First-principles data

Calculations on H-capped Ge(110) (H:Ge = 1:1 in the top layer) carrying 17.7 adsorbed O per nm² (1.36 nm² slab cell) with r²SCAN+rVV10 (remark: a rebuilt layer, which a real surface needn't reach) yield a mean net atomic charge (Bader) of added O with 3 Ge neighbors of -1.30 e and a d_O-Ge (avg.), added O bound to 3 Ge of 1.956 angstrom.
With r²SCAN+rVV10, we obtain for rearranged bare β-Si₃N₄(0001) after HF adsorption to a coverage of 1.3 nm⁻² (1.50 nm² slab cell) a mean net atomic charge (Bader) of added F with 1 Si neighbors of -0.87 e and a d_F-Si (avg.), added F bound to 1 Si of 1.584 angstrom.